HSE run on Ca1 Fe1 La1 O6 W1 in P1, No. 1 finished: calculated VBM–CBM gap = 1.40 eV
HSE run on As1 F1 S1 in P21/m, No. 11 finished: calculated VBM–CBM gap = 3.44 eV
HSE run on C10H11Br3N4NiO in P-1, No. 2 finished: calculated VBM–CBM gap = 3.69 eV
HSE run on K3 O8 Pa1 Si2 in P-3m1, No. 164 finished: calculated VBM–CBM gap = 4.31 eV
HSE run on Br1 O2 Sb1 V1 in P21/m, No. 11 finished: calculated VBM–CBM gap = 2.99 eV
r2SCAN+U run on Cd2 Fe1 O6 Sb1 in R3, No. 146 finished: calculated VBM–CBM gap = 1.86 eV
HSE run on Ag1 Cu1 O4 Rh1 in Imma, No. 74 finished: calculated VBM–CBM gap = 0.00 eV
HSE run on C1 N2 O2 Y2 in P63/mmc, No. 194 finished: calculated VBM–CBM gap = 5.18 eV